Computed values

Formula  System  Method  Remark  Isotropic hyperfine constant a(²⁵Mg) [MHz]  Anisotropic ²⁵Mg hyperfine coupling constant b (A∥ = a + 2b) [MHz]
rock-salt magnesium oxide  substitutional Hg impurity at the Mg site, charge +1, spin 1/2, about D4h symmetry, nucleus: Mg with 6 O at 1.99 to 2.12 Å, 4.28 Å from the atom with the most spin, mean of 2 alike  HSE06 hybrid DFT  the isotropic part lacks core polarization  0.53  0.02